r2SCAN meta-GGA run on praseodymium orthovanadate (I4_1/amd) finished: density = 4.78 g/cm³, energy above competing phases = -257 meV/atom; vs lab value: density 4820 kg/m³, or 4.82 g/cm³